Calculated properties

crystal  symmetry  system  functional  remark  result  expt.
wolframite indium niobate  -  Pt_In, 1-in-8 replacement  MS1  doubtful: it includes the strain energy of another functional's geometry  substitution energy 4.71 eV  -
ordered Ag3In0.25Al0.75  P4/mmm  neutral N_i, simulation box of 32 atoms  SG4  -  density of states within about 0.4 eV of the Fermi level 0.301 states/eV per atom  -
β-iron disilicide  -  Cl_Fe (site 2 of 2), 1-in-16 replacement  DD-r2SCANH  -  calculated widest gap near the Fermi level 0.278 eV; calculated gap between filled and empty levels 0.278 eV; net spin moment of the cell 1 μB; largest spin moment on one atom 0.614 μB  undoped FeSi2 (β, Cmce): band gap 0.86 eV (quasidirect)
NbMo2Al8(100) surface  C2/m  13.6 Å slab  MVS  -  density of states within about 0.2 eV of the Fermi level 0.294 states/eV per atom  -
V7W2Mo2(100) surface  C2/m  10.8 Å slab  HSE06  -  work function 3.42 eV  -
CdHg2S2Se(010) surface  Cmc21  7.3 Å slab  N12-SX  -  ionization energy 5.94 eV  -
Ti3Sb(101) surface  I4/mcm  7.0 Å slab  r2SCAN+SOC  -  density of states within about 0.2 eV of the Fermi level 1.077 states/eV per atom  -
Ca2Ir2GaSi  P4mm  Mg_Ca (8-fold site), 1-in-8 replacement  PBEsol  -  density of states within about 0.4 eV of the Fermi level 0.381 states/eV per atom  -